DFT results

At the LDA level, the (110) face of AlCo2Ta in Fm-3m (8.3 Å thick) shows a work function of 4.88 eV. According to r2SCAN+SOC, the (11-20) surface of AuAgCuIn in P3m1 (7.5 Å film) has a work function of 4.36 eV. According to r2SCAN+D4, the (100) face of GaIn2Te2Se in I4mm (4.2 Å thick) has a work function of 4.99 eV. According to r²SCAN, a (110) film of Sc2ZrZn (about 9 Å thick (on the ordered crystal's own axes), with Al for the outermost Sc) has a work function of 3.72 eV.